We ran r2SCAN molecular dynamics on the recoil ejection of SiO from the surface of H-terminated Si0.5Ge0.5(100)-(2×1), one H per dimer atom, with added O at 19.6 nm⁻² (kick along the outward normal to the group SiO as a whole with ligands that it shared with its neighbours, which has 2 Si-O, 1 Si-Ge and 1 O-Si bonds to the surface and whose Si lies 4.75 Å below the highest atom, 1.22 nm² cell at 0 K) (remark: not checked against measurements; may be off, as the trajectory didn't conserve energy well) and found that its outward kinetic energy left to the SiO once it has escaped (estimated after a recoil of 16.37 eV) is 0.15 eV.